Simulation summary

HSE06 on r2SCAN geometries predicts that an O atom (bonded to 3 In and 1 Zn; 2.92 Å from the defect) at interstitial H (charge -1; as H on metal; nearest metals In at 1.8 Å, In at 2.1 Å, Zn at 2.9 Å, In at 3.4 Å and In at 3.5 Å) in low-density a-InGaZnO4 (ρ = 5.53 g/cm³) (remark: such values missed their lab check; a learned potential made the glass; usually not the lowest form at this charge) has a C_Q (e²qQ/h) of ¹⁷O of 1.18 MHz.